Simulation summary

Calculations on trigonal MoO9W2 (P-3m1) (under uniaxial strain of +1.6% in the [0001] direction, other dimensions fixed) with DFT (PBE) (remark: doubtful: the gap is so narrow that the bands may be inverted) yield a hole mass (harmonic mean over directions) of 1.712 m_e.